Crystal; Space group; Theory; Result
(0 1 0)-oriented orthorhombic SiNF surface; #31; r2SCAN+rVV10; "χ (semilocal DFT) 2.57 eV; E_vac − E_VBM (semilocal DFT) 8.49 eV"
monoclinic Ag2SiSe3; #14; DFT (r2SCAN); mean atomic volume 24.4 Å³/atom